Computed values

SiO2(101) (α-cristobalite, 4.9 single silanols/nm²), reaction O-Y(MeCp)2* + H2O → O-Y(MeCp)(OH)* + MeCpH (co-reactant's ligand exchange; following O-H* + Y(MeCp)3 → O-Y(MeCp)2* + MeCpH; the grafted Y is bonded to one O and one OH of the surface), 1.63 nm² cell | r2SCAN+rVV10 (remark: this method missed its lab check on barriers; the path ends above the lowest product, and the step's own rise may be far lower) | effective activation barrier E_eff (maximum height of any state above any preceding state, desorption included): 1.83 eV
AlN(10-10), with one NH2 on each top Al and one H on each top N, reaction N-H* + N-Ta(NH2)4* → (N)2Ta(NH2)3* + NH3 (condensation; following N-H* + TaCl5 → N-TaCl4* + HCl and then N-TaCl4* + NH3 → N-TaCl3(NH2)* + HCl and then N-TaCl3(NH2)* + NH3 → N-TaCl2(NH2)2* + HCl and then N-TaCl2(NH2)2* + NH3 → N-TaCl(NH2)3* + HCl and then N-TaCl(NH2)3* + NH3 → N-Ta(NH2)4* + HCl; the grafted Ta is bonded to one N of the surface), 0.93 nm² cell | rev-vdW-DF2//r2SCAN+rVV10 (remark: not checked against measurements; a surface group had already gained or lost an atom, unlike in the equation; the path ends above the lowest product, and the step's own rise may be far lower; the starting fragment isn't quite the equation's) | ΔE‡_overall, largest rise from any state to a subsequent one, desorption step included: 1.05 eV
α-Al2O3(0001), hydroxylated, 15.3 bridging OH groups/nm², reaction O-H* + Ni(iPr-amd)2 → O-Ni(iPr-amd)* + HiPr-amd (first ligand exchange; iPr-amd = N,N'-diisopropylacetamidinato), 1.37 nm² cell | r2SCAN+rVV10 (remark: this method missed its lab check on barriers; a higher saddle may lie on the way; a spin crossing wasn't calculated; the path ends above the lowest product, and the step's own rise may be far lower) | ΔE‡_overall, largest rise from any state to a subsequent one, desorption step included: 1.33 eV
diffusion of subsurface N toward the Al/Ni-terminated NiAl(110) surface, the most weakly bound atom of an adsorbed layer of 10.0 N atoms/nm² (7 per cell), with the others left on the surface, from its most stable site 2.15 to 4.3 Å deep to that up to 2.15 Å deep | rev-vdW-DF2 (remark: not checked against measurements; the layer reconstructs the surface, and other reconstructions may be lower) | ZPE-uncorrected overall barrier: 0.06 eV | zero-point energy correction to the barrier: -0.02 eV | prefactor of the rate constant at 300 °C: 7.2e+12 s⁻¹
outward migration of hydrogen at Pd(111), the most weakly bound atom of an adsorbed layer of 10.1 H atoms/nm² (6 per cell), with the others left on the surface, from its most stable site 2.15 to 4.3 Å deep to that up to 2.15 Å deep | rev-vdW-DF2 (remark: not checked against measurements) | ZPE-uncorrected overall barrier: 0.17 eV | zero-point energy correction to the barrier: 0.11 eV | prefactor of the rate constant at 300 °C: 2.3e+12 s⁻¹
Ge(100)-2×1 with both atoms of every dimer capped by a single H, reaction Ge-H* + Hf(NEtMe)4 → Ge-NEtMe* + HfH(NEtMe)3 (ligand's swap with surface hydrogen), 1.28 nm² cell | ωB97M-V//r2SCAN+rVV10 (remark: not checked against measurements) | ΔE‡_overall, largest rise from any state to a subsequent one, desorption step included: 1.73 eV
(110) RuAl with 4.0 F nm⁻² on its terrace, etch step *RuF2 + *F → RuF3(g) (the Ru is an adatom, and takes F from the terrace), 1.00 nm² cell | r2SCAN+rVV10 (remark: not checked against measurements; a higher saddle may lie on the way; a structure isn't fully relaxed; r2SCAN+rVV10's magnetism here may be an artefact; the open-shell product is less sure) | max_(i<j) (Ej − Ei) along the reaction path, including desorption: 5.42 eV
hydroxylated m-ZrO2 ((-111)) with surface densities of 2.3 terminal OH, 2.3 bridging OH and 2.3 H2O per nm², reaction O-H* + ZrCp(NMe2)3 → O-Zr(C5H5)(NMe2)2* + HNMe2 (first ligand exchange), 1.33 nm² cell | RPBE//r2SCAN+rVV10 (remark: r2SCAN+rVV10 missed its lab check on barriers; a lower path may exist; includes a rearrangement after desorption) | ΔE‡_overall, largest rise from any state to a subsequent one, desorption step included: 1.01 eV
TiO2 termination of the clean tetragonal SrTiO3(001) surface, etch step *Ti + *OH + HBr(g) → *Ti-Br + H2O(g) (HBr turning OH into H2O, with its Br going to Ti; once the site has reacted with 1 HBr), 1.21 nm² cell | ωB97M-V//r2SCAN+rVV10 (remark: not checked against measurements; a barrierless path may exist; a higher saddle may lie on the way; the reference surface relaxed to a lower form) | max_(i<j) (Ej − Ei) along the reaction path, including desorption: 0.78 eV
F migration toward the Si-terminated (021) face of ZrSi2 from below, axes c < a < b, 1.6 F atoms/nm², from its most stable site up to 2.58 Å deep to that on the surface | r2SCAN+rVV10 on rescaled rev-vdW-DF2 geometries (remark: not checked against measurements) | ZPE-uncorrected overall barrier: 0.39 eV
out-diffusion of N at the ferromagnetically ordered Ni(111) surface, the most weakly bound atom of an adsorbed layer of 4.2 N atoms/nm² (2 per cell), with the others left on the surface, from its most stable site 2.15 to 4.3 Å deep to that up to 2.15 Å deep | r2SCAN+rVV10 on rescaled rev-vdW-DF2 geometries (remark: not checked against measurements) | ZPE-uncorrected overall barrier: 1.79 eV
clean m-WO3(001), etch step *W + *OH + HBr(g) → *W-Br + H2O(g) (HBr turning OH into H2O; once the site has reacted with 1 HBr), 1.08 nm² cell | HSE06-D3(BJ)//r2SCAN+rVV10 (remark: not checked against measurements; a better way to the gas may need less; a higher saddle may lie on the way; no saddle was found) | max_(i<j) (Ej − Ei) along the reaction path, including desorption: 0.96 eV
Ru(10-10) with 1.1 Cl/nm² on the terrace, etch step *RuCl3 + *Cl → RuCl4(g) (the Ru is an adatom, and takes Cl from the terrace), 0.92 nm² cell | r2SCAN+rVV10 (remark: not checked against measurements; a structure isn't fully relaxed; r2SCAN+rVV10's magnetism here may be an artefact; the open-shell product is less sure) | max_(i<j) (Ej − Ei) along the reaction path, including desorption: 8.42 eV
inward hopping of Cl atoms at the Al-terminated (001) facet of θ-CuAl2, 1.4 Cl atoms/nm², from its most stable site up to 2.15 Å deep to that 2.15 to 5 Å deep | BEEF-vdW on rescaled rev-vdW-DF2 geometries (remark: not checked against measurements) | ZPE-uncorrected overall barrier: 0.65 eV
α-AlF3(01-12), five-coordinated site, ligand transfer F* + Ga(NMe2)3 → NMe2* + GaF(NMe2)2, which hands NMe2 to a top Al atom (originally bonded to 5 F), 1.92 nm² cell | HSE06-D3(BJ)//r2SCAN+rVV10 (remark: r2SCAN+rVV10 missed its lab check on barriers; a higher saddle may lie on the way; a lower path may exist; other bonds change too; the saddle may be that of another motion) | max_(i<j) (Ej − Ei) along the reaction path, including desorption: 3.86 eV
amorphous Ta2O5 with 4.7 OH per nm², reaction O-Zr(NEtMe)3* + H2O → O-Zr(NEtMe)2(OH)* + HNEtMe (co-reactant's ligand exchange; following O-H* + Zr(NEtMe)4 → O-Zr(NEtMe)3* + HNEtMe; the grafted Zr is bonded to one O and one OH of the surface), 1.27 nm² cell | r2SCAN+rVV10 (remark: this method missed its lab check on barriers; a barrierless path may exist; a higher saddle may lie on the way; a lower path may exist; one patch of a glass that a learned potential made; other bonds change too; the path ends above the lowest product, and the step's own rise may be far lower; the saddle covers only a later part of the step) | ΔE‡_overall, largest rise from any state to a subsequent one, desorption step included: 1.02 eV